Simulation summary

[r2SCAN molecular dynamics] m-HfO₂(001), bare and reconstructed, then with O replaced by 2 Cl at 2.8 per nm², recoil ejection of HfCl from the surface, collective outward surface-normal recoil of 25.31 eV on HfCl with its co-shared ligands, 5 Hf-O, 1 Hf-Cl and 1 Cl-Hf substrate bonds, Hf 3.62 Å below the highest atom, 1.06 nm² cell, 0 K, one trajectory, ejecta = kicked atoms and ligands that came along, less those that separated: magnetic moment within the departing fragment's atomic spheres (at 10.66 fs) = 0.00 μB, magnetic moment within the departing fragment's atomic spheres (at 22.89 fs) = 0.00 μB, magnetic moment within the departing fragment's atomic spheres (at 36.2 fs) = 0.00 μB, magnetic moment within the departing fragment's atomic spheres (at 48.23 fs) = 0.00 μB, magnetic moment within the departing fragment's atomic spheres (at 63.84 fs) = 0.00 μB, magnetic moment within the departing fragment's atomic spheres (at 80.13 fs) = 0.00 μB